DFT results

Task: estimate the DFT (PBEsol) result for HfTiO4 (hafnium titanium oxide) (space group #31) (remark: doubtful).
Answer: hole conductivity effective mass (directional harmonic mean) 3.958 m_e

Q: What does PBE+D3(BJ) give for a two-dimensional (2D) nanosheet of HgSnBr6 (mercury tin bromide) (remark: doubtful)?
A: The hole conductivity effective mass (directional harmonic mean) is 1.585 m_e.

Task: estimate the r²SCAN+D3(BJ) result for LuOBiS2 (space group #129) (lattice parameters set to LaOBiS2 values).
Answer: hole conductivity effective mass (directional harmonic mean) 0.223 m_e

Q: What does TASK give for cubic HfPbO3 (space group #221) (remark: doubtful)?
A: The hole conductivity effective mass (directional harmonic mean) is 1.717 m_e.

Q: What does DFT-LDA give for ScSb3Se3Te3 (space group #8) (at 1 gigapascals) (remark: doubtful: the gap is so narrow that the bands may be inverted)?
A: The hole conductivity effective mass (directional harmonic mean) is 0.183 m_e.

Task: estimate the PBE+D3(BJ)-ATM result for wurtzite MgO (space group P63mc).
Answer: hole conductivity effective mass (directional harmonic mean) 1.020 m_e

Task: estimate the RPBE result for ScPb2BiO6 (scandium lead bismuth oxide) (space group #44).
Answer: hole conductivity effective mass (directional harmonic mean) 1.007 m_e

Task: estimate the DFT-LDA result for Al2InP2As (space group #156).
Answer: hole conductivity effective mass (directional harmonic mean) 0.220 m_e, Hill-averaged shear modulus GH 40.30 GPa, isotropic Young's modulus in the Voigt–Reuss–Hill (VRH) scheme 102.9 GPa, elastic modulus C11 137.2 GPa and elastic modulus C12 49.05 GPa

Q: What does PBE+D3(BJ) give for AuGaBr4 (gold gallium bromide) (space group #12) (lattice parameters set to AuInBr4 values) (remark: doubtful)?
A: The hole conductivity effective mass (directional harmonic mean) is 1.965 m_e.

Task: estimate the DFT (PBEsol) result for Ge7Si9 (space group #6) (under biaxial strain of +2.4% in the (010) plane, other dimensions fixed).
Answer: hole conductivity effective mass (directional harmonic mean) 0.135 m_e and average of the two in-plane principal stresses (tension taken as positive) 4.513 GPa

Q: What does rSCAN give for Pb2SnTiS6 (space group Amm2) (remark: doubtful)?
A: The hole conductivity effective mass (directional harmonic mean) is 1.369 m_e.

Q: What does GFN1-xTB (tight binding) give for SnSi11 (tin silicide) (space group #8) (-1.5% uniaxial strain parallel to [001])?
A: The hole conductivity effective mass (directional harmonic mean) is 0.257 m_e, the E_strained − E_unstrained is 1.913 meV/atom and the longitudinal stress in uniaxial tension (+) or compression (−) is -1.808 GPa.